We ran rev-vdW-DF2 on the surface step CHCHCCHCH* + O* → CHCHCCHC* + OH* on the (111) face of nickel (remark: this method missed its lab check) and found that its activation energy relative to the separately adsorbed reactants is 1.51 eV.
When N on O's site next to a vacancy of Zn in wurtzite ZnO in P63mc (charge 0, spin 1/2, about C1 symmetry, nucleus: Zn with 4 O at 1.93 to 2.07 Å, 2.9 Å from the atom with the most spin) is calculated with DD-PBE0 on HSE06 geometries (remark: this charge is never the stable one), the CQ(⁶⁷Zn) is 24.3 MHz and the Voronoi atomic spin population ρ is 0.003 electrons.
When V_O defect in amorphous In-Ga-Zn oxide, In/Ga/Zn = 4/2/3 (168-atom supercell, sample 2) is calculated with r²SCAN + transition-state theory (remark: a learned potential made the glass; not checked against measurements), the activation energy for defect diffusion (charge +2, 100–400 °C) is 1.04 eV and the log10 of the diffusion pre-exponential factor D0 in cm²/s, charge state +2, 100 to 400 °C is -1.1.
We ran a collision-limit estimate on PBE0-D3(BJ) on the gas-phase reaction S(NMe2) → S + NMe2 (remark: not checked against measurements) and found that its log10 of the upper-bound first-order rate constant (s⁻¹) in the high-pressure limit at 200 °C is -18.1, its log10 of the upper-bound first-order rate constant (s⁻¹) in the high-pressure limit at 300 °C is -11.9 and its log10 of the upper-bound first-order rate constant (s⁻¹) in the high-pressure limit at 400 °C is -7.6.
When scandium-doped ZrO2, monoclinic P21/c polymorph, 12.5% cation-site substitution, 3.12% of O sites vacant as compensation (no applied stress, one SQS realization with cell contents Zr28Sc4O62) is calculated with r²SCAN+rVV10, the calculated density is 5.523 g/cm^3 and the effective phonon frequency of the polar modes is 350 cm^-1.
When the gas-phase EI fragmentation pathway SiHFI + e⁻ → SiHF + I⁺ + 2e⁻ is calculated with r²SCAN-D4//ωB97X-D3(BJ) (remark: not checked against measurements), the thermochemical threshold at 0 K is 12.66 eV.
We ran DFT-PBEsol on Mo_3 cluster on Si(100)-(2×1) with F on both dimer atoms, one apiece (minimum-energy geometry found, adsorbate–surface reaction allowed) (remark: the same calculation in r2SCAN+rVV10 missed its lab check; an atom lies within the surface; includes the cost of raising sunken adatoms to the surface; it reacts with the surface, and a lower structure may well be missing) and found that its cluster binding energy per atom vs. separated adatoms on the surface (positive = bound) is 0.63 eV.
We ran DFT-r2SCAN on an O atom (neighbours Ga at 1.82 Å (which has 3 O), Zn at 1.89 Å (4 O), In at 2.18 Å (6 O); 3.0 Å from the defect) at an O vacancy holding one H (charge 0; as H on metal; the missing O was bonded to 1 In, 1 Ga and 2 Zn; nearest metals Ga at 1.8 Å, Zn at 2.1 Å, In at 2.4 Å, Zn at 2.5 Å and Ga at 3.5 Å) in a-InGaZnO4 cooled at a rate of 3 × 10¹² K/s (remark: a learned potential made the glass; it may ionize in a larger cell; this form is never the stable one in HSE06) and found that its l = 0 component of the spin population in the atom's PAW augmentation sphere is 0.005 electrons and its p-projected spin density integrated over the atomic PAW sphere is 0.060 electrons.
We ran HISS on a regular Hf-O bond near the interface of amorphous HfO2 on amorphous In2O3 (2.0 Å into the amorphous HfO2 from interface 1, total charge 0, reaction: Hf-O + H2 → Hf-H + H-O) (remark: one path at one site in one model; an end point may not be fully relaxed; more than one step, with one saddle converged; not checked against measurements) and found that its energy barrier from the initial state to the transition state is 1.09 eV.
When gaseous SiO(OH)2 (name: dihydroxooxosilicon) is calculated with ωB97M-V//ωB97X-D3(BJ), the ΔE_relax (cation, neutral geometry → cation geometry) is -0.60 eV.
When the second transition state in the aqueous cleavage of the Si-Si bond of SiH2(OH)-Si(SiH3)3 (a cluster model of silicon) by OH⁻ (3 further explicit waters, etchant at 1 mol/L, associative path; at this point: Si-Si breaks) is calculated with B3LYP-D4/C-PCM, the distance between the central Si and the leaving Si is 2.724 Å and the modulus of the imaginary frequency ωi is 107 cm^-1.
We ran detailed balance with unit sticking on rev-vdW-DF2 on SiO on the (321) surface of molybdenum (remark: this method missed its lab check on binding energies) and found that its base-10 logarithm of the desorption rate constant in s⁻¹ at 200 °C is -30.4, its base-10 logarithm of the desorption rate constant in s⁻¹ at 300 °C is -22.2 and its base-10 logarithm of the desorption rate constant in s⁻¹ at 400 °C is -16.5.
When the transition state for diffusion of O into the Al/Sc-terminated Al3Sc(111) surface (the most weakly bound atom of an adsorbed layer of 4.6 O atoms/nm² (4 per cell), with the others left on the surface, between its most stable site up to 2.15 Å deep and that 2.15 to 4.3 Å deep) is calculated with rev-vdW-DF2, the vibrational wavenumber of O in the frozen host (lower of two modes normal to the path) is 351 cm^-1 and the frozen-host vibration frequency of the oxygen atom for the harder of its two modes transverse to the path is 652 cm^-1.
When the reaction O-H* + Mo(NtBu)2(NMe2)2 → O-Mo(NtBu)2(NMe2)* + HNMe2 (Mo(NtBu)2(NMe2)2 = bis(tert-butylimido)bis(dimethylamido)molybdenum) at a full inhibitor layer of butylphosphonic acid (bound by BuPO3H2 + OH* → PC4H10O3* + H2O; 3.4 per nm²), less one molecule per cell, on amorphous SiO2 with 4.1 OH per nm² (1.45 nm² cell) is calculated with r²SCAN+rVV10 (remark: one patch of a glass that a learned potential made; the slab has a lower form), the q_Bader of the reacting O atom at the transition state is -1.59 e, the q_Bader of the reacting H atom at the transition state is 0.46 e, the q_Bader of the reacting Mo atom at the transition state is 2.26 e and the q_Bader of the reacting N atom at the transition state is -1.13 e.
When a C atom (in CO2; bonded to 2 O, and to O of the surface) of reacted CO2 (turned into CHO3 (with OH from the slab, on Hf)) on hydroxylated (-111) surface of monoclinic HfO2 with 2.3 terminal and 2.3 bridging OH groups per nm² (coverage = 0.76/nm2) is calculated with HSE06 ΔSCF on r²SCAN+rVV10 geometries (remark: its lab check passed, but had no case like this; other products may be lower; less sure, as electrons probably drifted into a level that the hole pulls down), the C 1s XPS peak position on a binding-energy scale zeroed at the adsorbate-free surface's vacuum level and calibrated with one measured line is 295.67 eV.
We ran B2GP-PLYP-D3(BJ)//ωB97X-D3(BJ) on the gas-phase dissociative electron attachment e⁻ + GeMe(OMe)3 → GeMe(OMe)2 + OCH3⁻ (remark: not checked against measurements) and found that its thermochemical threshold at 0 K is 2.51 eV.
We ran r²SCAN + T-matrix and Boltzmann transport on an interstitial Li atom (Li_i) in 4H-silicon carbide (4H structure, charge state +1, defect density 1e20 cm^-3, orientationally averaged, electron-phonon scattering not included) (remark: this method missed its lab check on dopants that give free carriers; the defect's scattering is probably a little low) and found that its phonon thermal conductivity at 300 K with mean free paths limited to 20 nm by boundary scattering is 28.5 W/(m·K), its phonon thermal conductivity at 300 K with mean free paths limited to 100 nm by boundary scattering is 75.1 W/(m·K) and its phonon thermal conductivity at 300 K with mean free paths limited to 1000 nm by boundary scattering is 181 W/(m·K).
When MoHCp2 adsorbed on Si-terminated Mo3Si(110) is calculated with r²SCAN+rVV10//rev-vdW-DF2 (remark: the same calculation in rev-vdW-DF2 missed its lab check), the energy of formation from Mo(s), CH4(g) and H2(g) is 11.64 eV.
When a surface Al atom (bonded to F and 3 O, and to O of the adsorbate; 1.5 Å below the adsorbate-free surface's top heavy atom) beside intact adsorbed acetylacetone (enol) on amorphous Al2O3 with 7.2 F per nm² (coverage 0.90 per nm²) is calculated with PBEsol ΔSCF on r²SCAN+rVV10 geometries (remark: its lab check passed, but had no case like this; one small patch, and a learned potential made the glass; the surface is metastable, as it has a lower form), the aluminum 2p3/2 core-electron binding energy shift (ΔCEBE) from the same level in the substrate is 0.47 eV.
When an O atom (bonded to 1 In, 1 Ga and 1 Zn; 3.84 Å from the defect) at interstitial H (charge +1; as a hydroxyl; nearest metals Ga at 2.4 Å, Zn at 2.6 Å, In at 2.6 Å, Ga at 3.1 Å and Ga at 3.5 Å) in non-crystalline In–Ga–Zn oxide with [In]:[Ga]:[Zn] = 1:1:4 is calculated with HSE06 on r²SCAN geometries (remark: such values missed their lab check; a learned potential made the glass), the oxygen-17 quadrupolar coupling C_Q is 5.48 MHz.
When the reaction SiClN(CH3)2* → N(CH3)2* + SiCl* on Si-terminated TaSi2(10-12) is calculated with harmonic transition-state theory on optB88-vdW//rev-vdW-DF2 (remark: the same calculation in rev-vdW-DF2 missed its lab check on barriers), the log10(kf/s⁻¹) at 200 °C is 9.1, the log10(kf/s⁻¹) at 300 °C is 9.8, the log10(kf/s⁻¹) at 400 °C is 10.3 and the log10 of the site-normalized backward rate constant in s⁻¹ at unit coverages, 300 °C is 7.9.
When an H atom (neighbours In at 1.75 Å (which has 5 O); nearest O at 2.51 and 2.52 Å) at interstitial H (charge -1; as H on metal; nearest metals In at 1.8 Å, Ga at 2.2 Å, Ga at 2.7 Å, Zn at 3.1 Å and In at 3.1 Å) in non-crystalline In–Ga–Zn oxide with [In]:[Ga]:[Zn] = 1:2:1 is calculated with HSE06 on r²SCAN geometries (remark: such values missed their lab check, which had only other elements; a learned potential made the glass; usually not the lowest form at this charge), the nuclear quadrupole coupling constant C_Q of ²H is 0.061 MHz and the EFG asymmetry parameter η is 0.06.
When a surface Ir atom (bonded to H and 9 Ir, and to Si of the adsorbate; 0.2 Å above the adsorbate-free surface's top heavy atom; one of 3 alike) beside reacted SiH3Cl (split into ClSi (on Ir) and 3 × H (on Ir)) on bare Ir(111) slab (coverage = 0.98/nm2) is calculated with r²SCAN on r²SCAN+rVV10 geometries (remark: other products may be lower), the net Bader charge of the iridium atom in the ground state is -0.42 e, the q_Bader(Ir) with the core hole (hole charge included) is -0.54 e and the highest minus lowest initial-state Ir 4f7/2 core-level shift (CLS) among like atoms is 0.17 eV.
When the reaction OH(surface) + 1/2 Cl2(g) → Cl(surface) + 1/2 O2(g) + 1/2 H2(g) on AlN(10-10), with one OH on each top Al and one H on each top N, after replacing 1.1 OH per nm² by Cl (0.93 nm² cell) is calculated with HSE06//r²SCAN+rVV10 (remark: not checked against measurements; the starting surface has a lower form), the average reaction energy from zero to this coverage is 1.46 eV.
We ran HSE06 on r²SCAN geometries on heavily selenium-doped GaAs (F-43m, 1.4×10²¹ dopant atoms/cm³ on 6.25% of the arsenic sites) (periodic dopants in the neutral charge state, lattice vectors of the r2SCAN-relaxed undoped host, spin-orbit effects omitted) (remark: not checked against measurements) and found that its doped-to-undoped band velocity ratio at the Fermi surface, corrected for supercell band folding is 0.98, its unfolded spectral weight at the Fermi level is 90 %, its proportion of the band's wavefunction weight on Se sites at E = EF is 5.2 % and its host band weight on the substitution site before doping (at the Fermi surface) is 2.4 %.
We ran r²SCAN+rVV10 on the reaction PhSH → SH* + C6H5* (PhSH = benzenethiol) on bare Cu(111) (0.88 nm² cell) (remark: not checked against measurements) and found that its reaction energy from the separated reactants to the adsorbed products is -1.44 eV.
When H atom transfer from adsorbed CH3NCH2 to the Si-terminated (112) surface of tetragonal WSi2, leaving CH2NCH2* is calculated with r²SCAN+rVV10//rev-vdW-DF2 (remark: not checked against measurements; the surface itself rearranges), the ΔE_rxn (species adsorbed separately) is -0.69 eV.
We ran rev-vdW-DF2 on the SiCl2SiCl3 adsorbate on the Ni/Si-terminated NiSi(111) slab with a pre-existing Si adlayer of 2.6 atoms nm⁻² (simulation cell of 1.16 nm² in the surface plane) and found that its shortest bond from adsorbate Si to surface Si is 2.35 Å, its maximum Cl-Si bond length within the adsorbate is 2.07 Å and its intra-adsorbate Si–Si bond length is 2.35 Å.
We ran ωB97X-D3(BJ) on the gas-phase ligand exchange MoF6 + Si2H6 → MoHF5 + SiH3SiH2F and found that its reaction entropy change ΔS at 298 K and a pressure of 1 bar is 39.0 J/(mol K) and its ZPE contribution to the enthalpy of reaction is 4.8 kJ/mol.
When the aqueous-phase ligand exchange between [Sn(OH)4(H2O)2] and H3PO4 yielding [Sn(H2PO4)(OH)3(H2O)2] + H2O (ligand, in any protonation state: phosphate) is calculated with DLPNO-CCSD(T)/CBS//B3LYP-D4 plus ωB97M-V/SMD solvation with no outer waters (remark: not checked against measurements, and ωB97M-V/SMD's mean absolute error on binding constants is 8.1 log units), the decadic logarithm of Keq at 25 °C is 7.4.
We ran HSE06-D3//r²SCAN+rVV10 on HF adsorbed on β-Si3N4(0001) with 6.0 OH and 6.0 NH per nm² (coverage 0.67 per nm², intact) (remark: not checked against measurements; the surface is metastable, as it has a lower form) and found that its adsorption energy E_ads (negative = exothermic) is -0.52 eV.
When the 4H polytype of NdGaO3 (space group P31c, zero stress) is calculated with HSE06 on r²SCAN+rVV10 geometries (remark: not checked against measurements; the 4H hexagonal cell's phonons weren't tested; 4f levels left out), the calculated VBM–CBM gap is 5.77 eV.